Simulation summary

[HSE06] PdGa (Pm-3m): density of states within about 0.2 eV of the Fermi level = 0.293 states/eV per atom, mean Fermi velocity = 10.39 10⁵ m/s, shear modulus (Hill average) = 30.55 GPa, Young's modulus (Hill average) = 85.61 GPa, elastic constant C11 = 170.6 GPa, elastic constant C12 = 131.2 GPa
[LDA] orthorhombic W₃SeS (Cmcm, orthorhombic), lattice parameters set to Nb₃SeS values (remark: doubtful): density of states within about 0.2 eV of the Fermi level = 0.920 states/eV per atom
[OFR2] hexagonal zirconium digermanide (P6₂22, hexagonal): density of states within about 0.2 eV of the Fermi level = 0.420 states/eV per atom
[PBEsol] tetragonal CoRu₂Fe intermetallic (P4/mmm, tetragonal): density of states within about 0.2 eV of the Fermi level = 1.264 states/eV per atom, mean Fermi velocity = 3.874 10⁵ m/s, spin polarisation near the Fermi level = -4.35 %, largest spin moment on one atom = 0.477 μB, orbital moment of the most magnetic element = 0.015 μB
[PBEsol+SOC] tetragonal iron tin silicide Fe₆SnSi (P4/mmm, tetragonal), ferromagnetically ordered: density of states within about 0.2 eV of the Fermi level = 0.787 states/eV per atom, largest spin moment on one atom = 2.610 μB, largest orbital moment on one atom, in size = 0.062 μB
[SCAN] hexagonal palladium platinum germanide PdPtGe (P6₃mc, hexagonal), (0001) in-plane biaxial strain of -2.4%: density of states within about 0.2 eV of the Fermi level = 0.305 states/eV per atom
[PBEsol] WMoRuCu (Pmm2), at 10 GPa: density of states within about 0.2 eV of the Fermi level = 0.721 states/eV per atom, mean Fermi velocity = 4.071 10⁵ m/s
[optB86b-vdW] TaCuSi (P63/mmc), on the lattice of HfCuSi: density of states within about 0.2 eV of the Fermi level = 0.395 states/eV per atom